Calculated properties

AlN(10-10), with one NH2 on each top Al and one H on each top N, Al atom (in CH6AlN2; bonded to N and C, and to 2 N of the surface) of the adsorbed product of the step N-AlMe2* + N2H4 → N-AlMe(NHNH2)* + CH4 (earlier: AlMe3 monomer binds at N-H and loses Me as CH4), coverage 1.08 per nm²; PBEsol ΔSCF on r2SCAN+rVV10 geometries (remark: not checked against measurements; the product may have lower forms); core-level Al 2p3/2 binding-energy shift (relative to Al bonded to 3 C in gaseous AlMe3) -2.20 eV